{"compound": "low cristobalite (SiO2)", "system": "(001)-plane biaxial strain: -0.5%", "method": "non-SCC DFTB (tight binding)", "E_strain [meV per atom]": 0.150, "mean biaxial stress (tension positive) [GPa]": -0.354}
{"compound": "ordered CdS0.25Se0.25Te0.5", "space_group": "No. 111", "system": "under +2.25% shear between [001] and [100]", "method": "DFT (PBEsol)", "E_strain [meV per atom]": 0.948, "τ_shear [GPa]": 0.449}